First-principles data

Within r²SCAN+rVV10, C18H14N2O5 [Cmc21] is found to have a calculated least direct gap of 2.79 eV.

barium cadmium tantalate (Ba<sub>3</sub>CdTa<sub>2</sub>O<sub>9</sub>) [P-3m1] was studied in HSE06, where its calculated least direct gap equals 5.28 eV, its calculated band gap with spin-orbit coupling equals 4.99 eV and its calculated least direct gap with spin-orbit coupling equals 5.12 eV.

Within HSE06, Tutton salt K<sub>2</sub>Co(SO<sub>4</sub>)<sub>2</sub>·6H<sub>2</sub>O is found to have a calculated least direct gap of 5.13 eV.

Within HSE06, C<sub>10</sub>H<sub>8</sub>O<sub>6</sub>Zn [C2/c] is found to have a calculated least direct gap of 3.43 eV and a calculated band gap with spin-orbit coupling of 3.40 eV.